First-principles data

GGA-PBEsol gives AgAu4PbSn2 (Pmm2) a formation energy per atom of -0.01 eV/atom.

GGA-PBEsol gives VFeAs2 (Pmc21) (spins up-up-down-down) a net spin moment of 0.00 μB/atom.

mBJ predicts that AgH4WNSe4 (I-4) (on the lattice of AgH4WNS4) has a median ħω of optical transitions of 3.882 eV.

GGA-PBEsol predicts that lanthanum lutetium oxide (Pnma) ((100) plane strained biaxially by -1.2%) has a cell volume per atom of 14.2 Å³ per atom.

HSE predicts that SrSnV$_2$O$_8$ (P$\bar{3}$m1) (remark: doubtful: the cell's symmetry or starting geometry may have kept it from a lower structure) has a computed min. direct gap of 4.921 eV.

optB86b-vdW gives Li$_7$Mn$_5$O$_{12}$ (P2/m) ((100) plane strained biaxially by -3%) a mean density of states in a window of roughly ±0.4 eV centred on E$_F$ of 0.272 states/eV per atom, a spin polarization near E$_F$ of -99.59 % and a largest on-site spin moment of 2.308 Bohr magnetons.

HSE06+BSE gives MgZnC (F$\bar{4}$3m) a median ħω of optical transitions of 4.580 eV.

HSE06+D3(BJ) gives BTe (P-3m1) a computed min. direct gap of 3.370 eV and a median ħω of optical transitions of 5.634 eV.